First-principles data

Compound	Space group	System	Method	Remark	Result
SrMoFeP2	I-4m2	spin-parallel state	PBEsol	-	volume 18 Å³ per atom
Pb3Be3S2Se4	Cm	+1.5% strain along [010], no Poisson relaxation	GLLB-SC	doubtful	mean electron mass 1.14 electron masses